YRhZn2Cd2 (Imm2) by HSE06 (remark: doubtful: it includes the strain energy of another functional's geometry) -> mixing enthalpy with respect to F-43m YRhZn4 and F-43m YRhCd4 33.66 meV per atom